Calculated properties

Q: What does a collision-limit estimate on r²SCAN-D4//PBE0-D3(BJ) give for the gas-phase reaction BeF2 → BeF + F (remark: not checked against measurements)?
A: The log₁₀ of the upper-bound high-pressure-limit rate coefficient in s⁻¹ at 200 °C is -57.3, the log₁₀ of the upper-bound high-pressure-limit rate coefficient in s⁻¹ at 300 °C is -44.4 and the log₁₀ of the upper-bound high-pressure-limit rate coefficient in s⁻¹ at 400 °C is -35.2.

Task: estimate the LDA result for anatase TiO2 with 4 Te for Ti in 8 formula units (one quasi-random cell, stress-free, space group P1, the ideal anatase cell's axes a ≤ b) (remark: the same calculation in PBEsol on the r2SCAN+rVV10 structure missed its lab check; the anatase cell is partly reconstructed; functionals give different forms of the anatase cell).
Answer: clamped-ion permittivity ε∞,a 6.27, relative permittivity at optical frequencies for E ∥ b 5.91 and optical-frequency dielectric constant for E ∥ c 6.16

Q: What does r²SCAN+rVV10 give for an unsupported 8-cation-layer ZrO2 (-101) slab cleaved from the monoclinic P21/c phase (double-sided NH3 adsorption, 1 per side per 35 Å² cell) (remark: not checked against measurements)?
A: The average cation Bader charge in cation layer 1 from the surface (averaged over both surfaces) is 2.61 e, the average cation Bader charge in cation layer 2 from the surface (averaged over both surfaces) is 2.67 e, the average cation Bader charge in cation layer 3 from the surface (averaged over both surfaces) is 2.67 e and the average cation Bader charge in cation layer 4 from the surface (averaged over both surfaces) is 2.67 e.

Task: estimate the B2GP-PLYP-D3(BJ)//ωB97X-D3(BJ) result for gaseous Zr(NH2) (name: amidozirconium) (remark: not checked against measurements; a ground state's spin is unsure; spin-contaminated; not a one-electron transition, so may not be a spectrum's first strong band).
Answer: electron affinity at the fixed neutral geometry 0.33 eV

Q: What does ωB97M-V//ωB97X-D3(BJ) give for gaseous In(OH) (name: hydroxoindium) (remark: not checked against measurements; more diffuse functions might bind the anion more)?
A: The EA_adiab is 0.03 eV and the vertical detachment energy of the anion is 0.10 eV.

Task: estimate the r²SCAN+rVV10//rev-vdW-DF2 result for the reaction Ru(PhEt)(chd)* + O* → Ru(cyclo[CH2CHCHCHCHCH])(PhEt)* + OH* on Ru(10-15) (PhEt: ethylbenzene, chd: 1,3-cyclohexadiene) (remark: this method puts whole depositions too far uphill; a bond is so stretched that an adsorbate may be little more than its pieces).
Answer: ΔE_rxn (species adsorbed separately) -0.09 eV

Task: estimate the DD-PBE0 result for interstitial H in a non-crystalline In-Ga-Zn mixed oxide (In:Ga:Zn = 1:3:6 by moles of metal) (remark: a learned potential made the glass; not checked against measurements; only 16 of 32 sites gave a value; a larger cell would probably lower r2SCAN's barrier at some sites).
Answer: site-to-site spread (SD) of the lowest single-jump barrier, metal-site H to OH, q = -1 0.33 eV

Q: What does rev-vdW-DF2 give for CH2CC(O)CCHCHC* → CHCC(O)CCHCHC* + H* on Ir(111) (remark: not checked against measurements)?
A: The ΔE_rxn (species adsorbed separately) is -0.17 eV.

Task: estimate the HSE06 on r²SCAN geometries result for an H atom (neighbours In at 1.78 Å (which has 4 O), Zn at 1.88 Å (4 O); nearest O at 2.52 and 2.63 Å) at an O vacancy holding one H (charge -1; as H on metal; the missing O was bonded to 3 In and 1 Zn; nearest metals In at 2.0 Å, In at 2.1 Å, Zn at 2.3 Å, In at 2.5 Å and Zn at 3.3 Å) in amorphous phase of In-Ga-Zn-O with 2:1:1 cation stoichiometry (remark: such values missed their lab check, which had only other elements; a learned potential made the glass; it may ionize in a larger cell; metals trap two of the electrons, and in HSE06 such forms are almost never as stable as charge +1; includes a lasting rearrangement of the glass).
Answer: ²H quadrupolar coupling constant (C_Q) 0.055 MHz and quadrupolar asymmetry parameter ηQ 0.29

Q: What does RPBE on rescaled r²SCAN geometries give for the V_B–H complex in TiB2 in P6/mmm (hydrogen uptake from gaseous H2 at a site bordered by 1 B, counting the cost of creating the vacancy by moving one B to its elemental phase) (remark: not checked against measurements)?
A: The solution energy E_sol excluding zero-point energy is 3.03 eV and the solution energy with zero-point vibrational energy (ZPVE) evaluated at the r2SCAN level is 3.09 eV.

Q: What does r²SCAN-D4//ωB97X-D3(BJ) give for the pre-reaction complex of the gas-phase ligand exchange SnCl4 + AlI3 → SnCl3I + AlClI2 (multiplicity: singlet) (remark: not checked against measurements)?
A: The relative enthalpy at 298 K (vs. separated reactants) is -28.0 kJ/mol.

Task: estimate the r2SCAN result for an O atom (bonded to 2 In and 1 Ga; 3.44 Å from the defect) at an O vacancy (charge 0; the missing O was bonded to 1 In and 2 Ga; nearest metals Ga at 1.7 Å, In at 1.9 Å, Ga at 2.4 Å, In at 3.3 Å and Ga at 3.4 Å) in amorphous InGaZnO4 generated with a cooling rate of 3 K/ps (remark: not checked against measurements; a learned potential made the glass; with the core hole its sign may differ).
Answer: initial-state contribution to the O 1s binding energy shift from the average over O atoms in the defect-free film 0.04 eV and O 1s BE shift (initial state only, same atom, defective minus pristine) -0.07 eV